DFT results

PuRb$_{2}$CsBr$_{6}$ in P2$_{1}$/c by r2SCAN+U → magnetic moment per atom 0.50 μB/atom
MnB$_{4}$O$_{7}$ in Cmcm by r2SCAN+U → magnetic moment per atom 0.00 μB/atom
Co3Zn4 in I4/mmm by r2SCAN → magnetic moment per atom 0.71 μB/atom
Ti2TaPt9 in P4/mmm by r2SCAN → magnetic moment per atom 0.00 μB/atom
Ga$_{2}$Y$_{5}$Sb$_{2}$ in Cmce by r2SCAN+rVV10 → magnetic moment per atom 0.11 μB/atom
VCdI$_{4}$ in C2/m by r2SCAN+U+rVV10 → magnetic moment per atom 0.00 μB/atom
MnRb$_{4}$As$_{2}$S$_{8}$ in P$\bar{1}$ by r2SCAN+rVV10 → magnetic moment per atom 0.00 μB/atom
Ga$_{2}$Ni$_{5}$Co in Pbam by r2SCAN → magnetic moment per atom 0.39 μB/atom
CeAsO$_{3}$ in P2$_{1}$/c by r2SCAN+U → magnetic moment per atom 0.20 μB/atom
Hf2Co2Ir2GaAl in P-4m2 by r2SCAN → magnetic moment per atom 0.00 μB/atom
Ti$_{2}$MnSr$_{3}$O$_{9}$ in P$\bar{3}$m1 by r2SCAN+U → magnetic moment per atom 0.00 μB/atom
FrRuS$_{2}$O$_{8}$ in C2/m by r2SCAN → magnetic moment per atom 0.00 μB/atom